First-principles data

formula & case & theory & remark & overall ESR hyperfine broadening from In, Ga and H nuclei (standard deviation σ) [mT] & standard deviation σ of the entire In, Ga and H hyperfine pattern in ESR after removing the nucleus with the largest contribution [mT] & spin-density participation ratio normalised to a cell of about 170 atoms \\
\hline
amorphous InGaZnO4 & O vacancy holding one H (charge 0; as H on metal; the missing O was bonded to 3 In and 1 Zn; nearest metals Zn at 1.8 Å, In at 2.2 Å, In at 2.4 Å, In at 2.6 Å and Zn at 3.0 Å) & DFT (r2SCAN) & not checked against measurements; a learned potential made the glass; it may ionize in a larger cell; this form is never the stable one in HSE06 & 105.6 & 26.0 & 0.034 \\